First-principles data

We ran r2SCAN meta-GGA on CaGa4NiPd2 (space group R-3m, #166) and found that its formation energy is -0.55 eV per atom. We ran r2SCAN meta-GGA on a Ru(Pd) center (next to 6 Ge, 2 Ni and 2 Pt) in Ge8Ni5Pd2Pt (space group Pm, #6) (1 out of 4) and found that its substitution energy is 0.22 eV. We ran MACE-MPA-0 (machine-learned potential) on a v(O)^{0} center (site 2 of 3) in tantalum(V) oxide (space group Cmcm, #63) (42-site supercell, μ_O at the O-rich limit) and found that its formation energy is 3.06 eV. We ran r2SCAN meta-GGA on a v(F)^{0} center (5-fold site) in CuF5Fr2 (space group P4/mmm, #123) (calculated in a cell of 32 atoms) and found that its mean outward shift of the defect site's first shell of neighbours is 0.218 Å and its largest shift of a host atom is 0.218 Å. We ran DFT (PBEsol) on a neutral Ba vacancy (8-fold site) in Ba4Mg5La (space group P4/mmm) (40-atom cell, from the pure elements) and found that its formation energy is 1.29 eV. When a neutral As-on-Ga antisite (site 5 of 5) in Ga5Al3N6As2 (space group P3m1) (48-atom cell) is calculated with DFT (PBEsol), the density of states within about 0.4 eV of the Fermi level is 0.096 states/eV per atom. When an Au(Pd) center (site 3 of 3) in In6Pd5 (space group C2/m, #12) (1 out of 15) is calculated with DFT (PBEsol), the density of states within about 0.4 eV of the Fermi level is 0.333 states/eV per atom. We ran r2SCAN meta-GGA on an Ir(Zn)^{0} center in Hf4Ir3Zn (space group I4/mmm, #139) (32-atom cell, chemical potentials of the pure elements) and found that its formation energy is -1.08 eV. We ran DFT-LDA on a sheet of Mo4S5Se2Te (space group Pm) (2 layers) and found that its hole mass (harmonic mean over directions) is 1.676 m_e. We ran BEEF-vdW on B4Cr2Mn (space group Immm, #71) and found that its density of states within about 0.4 eV of the Fermi level is 0.651 states/eV per atom, its spin polarisation near the Fermi level is 0.54 % and its largest spin moment on one atom is 1.396 μB. We ran SevenNet-l3i5 (machine-learned potential) on a Ti(Bi) center (site 2 of 2) in Bi2O5Sr2 (space group Pnma, #62) (1 out of 8) and found that its substitution energy is -4.22 eV. We ran r2SCAN meta-GGA on MnNi3Te4 (space group P-43m, #215) (remark: not the ground state) and found that its volume is 22.6 Å³ per atom. We ran r2SCAN meta-GGA on an Ag2GeHgTe4(100) slab (space group I-42m, #121) (slab thickness = 12.7 Å) and found that its mean distance to the nearest neighbour is 2.650 Å, its distance between the film's outermost nuclei is 12.88 Å and its shortest distance between two atoms is 2.536 Å. When ZrTiAu2In4 (space group Cmmm) is calculated with DFT-LDA, the density of states within about 0.4 eV of the Fermi level is 0.501 states/eV per atom. When a F6RuTl(11-20) slab (space group R-3m, #166) (slab thickness = 3.8 Å) is calculated with HSE06 hybrid DFT, the net magnetic moment is 0.38 μB per atom. We ran HISS on an Ag2S3(100) slab (space group Fdd2, #43) (slab thickness = 15.0 Å) and found that its calculated smallest direct gap is 2.263 eV.